| Compound | Symmetry | System | Theory | Remark | Result |
|---|---|---|---|---|---|
| minyulite (KAl2(PO4)2F·4H2O) | - | conduction electrons | r2SCAN with spin–orbit coupling | - | absolute Seebeck coefficient S(T = 600 K) at doping level N = 1e+18 cm⁻³ -507 μV/K; absolute Seebeck coefficient S(T = 600 K) at doping level N = 1e+19 cm⁻³ -311 μV/K; absolute Seebeck coefficient S(T = 600 K) at doping level N = 1e+20 cm⁻³ -134 μV/K |
| zirconium nickel aluminum antimonide Zr2Ni2AlSb | I-42d, no. 122 | holes in the valence band | r2SCAN with spin–orbit coupling | The undoped crystal's own electrons and holes change the coefficient by 10 μV/K or more up to 10¹⁹ per cm³ at 600 K and up to 10²⁰ at 900 K, and the second set's often at heavier doping and lower temperature too. Those values, of which some even have their sign reversed, hang on the gap, and on giving electrons and holes the same relaxation time. HSE06 gives these bands a gap of 0.71 eV | absolute Seebeck coefficient S(T = 600 K) at doping level N = 1e+18 cm⁻³ 115 μV/K; absolute Seebeck coefficient S(T = 600 K) at doping level N = 1e+19 cm⁻³ 572 μV/K; absolute Seebeck coefficient S(T = 600 K) at doping level N = 1e+20 cm⁻³ 392 μV/K; absolute Seebeck coefficient S(T = 600 K) at doping level N = 1e+21 cm⁻³ 201 μV/K |
| SnO(SO4) | C2/c, no. 15 | conduction electrons | HSE06 with spin–orbit coupling | - | absolute Seebeck coefficient S(T = 600 K) at doping level N = 1e+18 cm⁻³ -520 μV/K; absolute Seebeck coefficient S(T = 600 K) at doping level N = 1e+19 cm⁻³ -324 μV/K; absolute Seebeck coefficient S(T = 600 K) at doping level N = 1e+20 cm⁻³ -144 μV/K |
| potassium zirconium oxide K2ZrO3 | Pnma, no. 62 | conduction electrons | r2SCAN with spin–orbit coupling | - | absolute Seebeck coefficient S(T = 600 K) at doping level N = 1e+18 cm⁻³ -505 μV/K; absolute Seebeck coefficient S(T = 600 K) at doping level N = 1e+19 cm⁻³ -309 μV/K; absolute Seebeck coefficient S(T = 600 K) at doping level N = 1e+20 cm⁻³ -133 μV/K; absolute Seebeck coefficient S(T = 600 K) at doping level N = 1e+21 cm⁻³ -43 μV/K |
| RbKS | Pnma | electrons | HSE06 with spin–orbit coupling | - | absolute Seebeck coefficient S(T = 600 K) at doping level N = 1e+18 cm⁻³ -435 μV/K; absolute Seebeck coefficient S(T = 600 K) at doping level N = 1e+19 cm⁻³ -242 μV/K; absolute Seebeck coefficient S(T = 600 K) at doping level N = 1e+20 cm⁻³ -86 μV/K |
| lanthanum silver oxide LaAgO2 | P63/mmc, no. 194 | conduction electrons | HSE06 with spin–orbit coupling | - | absolute Seebeck coefficient S(T = 600 K) at doping level N = 1e+18 cm⁻³ -675 μV/K; absolute Seebeck coefficient S(T = 600 K) at doping level N = 1e+19 cm⁻³ -477 μV/K; absolute Seebeck coefficient S(T = 600 K) at doping level N = 1e+20 cm⁻³ -282 μV/K; absolute Seebeck coefficient S(T = 600 K) at doping level N = 1e+21 cm⁻³ -110 μV/K |
| In6MoO12 | R-3 | electrons | HSE06 with spin–orbit coupling | - | absolute Seebeck coefficient S(T = 600 K) at doping level N = 1e+18 cm⁻³ -774 μV/K; absolute Seebeck coefficient S(T = 600 K) at doping level N = 1e+19 cm⁻³ -576 μV/K; absolute Seebeck coefficient S(T = 600 K) at doping level N = 1e+20 cm⁻³ -377 μV/K; absolute Seebeck coefficient S(T = 600 K) at doping level N = 1e+21 cm⁻³ -177 μV/K |
| AsSe2 | C2/m, no. 12 | holes in the valence band | HSE06 with spin–orbit coupling | - | absolute Seebeck coefficient S(T = 600 K) at doping level N = 1e+18 cm⁻³ 560 μV/K; absolute Seebeck coefficient S(T = 600 K) at doping level N = 1e+19 cm⁻³ 362 μV/K; absolute Seebeck coefficient S(T = 600 K) at doping level N = 1e+20 cm⁻³ 172 μV/K; absolute Seebeck coefficient S(T = 600 K) at doping level N = 1e+21 cm⁻³ 70 μV/K |
| AgGeSiP3 | Cm, no. 8 | holes in the valence band | HSE06 with spin–orbit coupling | - | absolute Seebeck coefficient S(T = 600 K) at doping level N = 1e+18 cm⁻³ -25 μV/K; absolute Seebeck coefficient S(T = 600 K) at doping level N = 1e+19 cm⁻³ 294 μV/K; absolute Seebeck coefficient S(T = 600 K) at doping level N = 1e+20 cm⁻³ 184 μV/K; absolute Seebeck coefficient S(T = 600 K) at doping level N = 1e+21 cm⁻³ 47 μV/K |
| barium gallium tantalum oxide BaGaTaO5 | C2/c, no. 15 | conduction electrons | HSE06 with spin–orbit coupling | - | absolute Seebeck coefficient S(T = 600 K) at doping level N = 1e+18 cm⁻³ -582 μV/K; absolute Seebeck coefficient S(T = 600 K) at doping level N = 1e+19 cm⁻³ -386 μV/K; absolute Seebeck coefficient S(T = 600 K) at doping level N = 1e+20 cm⁻³ -208 μV/K; absolute Seebeck coefficient S(T = 600 K) at doping level N = 1e+21 cm⁻³ -96 μV/K |
| Sm2O2(CN2) | P-3m1, no. 164 | conduction electrons | r2SCAN with spin–orbit coupling | - | absolute Seebeck coefficient S(T = 600 K) at doping level N = 1e+18 cm⁻³ -679 μV/K; absolute Seebeck coefficient S(T = 600 K) at doping level N = 1e+19 cm⁻³ -482 μV/K; absolute Seebeck coefficient S(T = 600 K) at doping level N = 1e+20 cm⁻³ -291 μV/K; absolute Seebeck coefficient S(T = 600 K) at doping level N = 1e+21 cm⁻³ -122 μV/K |
| barium calcium tungsten nitride Ba2CaWN4 | Fddd, no. 70 | conduction electrons | HSE06 with spin–orbit coupling | - | absolute Seebeck coefficient S(T = 600 K) at doping level N = 1e+18 cm⁻³ -674 μV/K; absolute Seebeck coefficient S(T = 600 K) at doping level N = 1e+19 cm⁻³ -476 μV/K; absolute Seebeck coefficient S(T = 600 K) at doping level N = 1e+20 cm⁻³ -282 μV/K; absolute Seebeck coefficient S(T = 600 K) at doping level N = 1e+21 cm⁻³ -110 μV/K |